First-principles data

Calculations on Rb2NbSeBrCl4 (I4mm, No. 107) with hybrid DFT (HSE06) (remark: doubtful: it includes the strain energy of another functional's geometry) yield an excess enthalpy over a mechanical mixture of I4mm Rb2NbSeCl5 and I4mm Rb2NbSeBr5 of -5.096 meV atom⁻¹.